Formula, Case, Method, Remark, ⁶⁹Ga quadrupole coupling constant [MHz], Local spin population from Voronoi analysis [electrons]
hexagonal gallium mononitride, "O–F defect pair (O(N)–F(i)), charge +1, spin 1/2, about C1 symmetry, nucleus: Ga with 4 N at 1.89 to 1.95 Å, 1.89 Å from the atom with the most spin", PBEsol on HSE06 geometries, this charge is never the stable one, 16.8, 0.001